Computed values

Task: estimate the r²SCAN result for the Zr6Co2N(101) surface (space group C2/m, monoclinic).
Answer: surface energy γ 1.8 J m⁻²

Q: What does r2SCAN+rVV10 give for the Sn5S6(100) surface (space group C2/m, monoclinic)?
A: The surface energy γ is 0.2 J m⁻².